Within HSE06 with spin-orbit coupling, MoS2 (P-6m2) is found to have an offset of the smallest direct gap above the band gap from the HSE06 hybrid functional with spin-orbit interaction of 0.29 eV.